## pristine Cu(111), adsorbed product of the step O2 → O* + O* (O2 dissociates at its O-O bond), at a coverage of 1.14/nm²
r2SCAN on r2SCAN+rVV10 geometries results
remark: the product may have lower forms
work function of the adsorbate-covered surface: 5.21 eV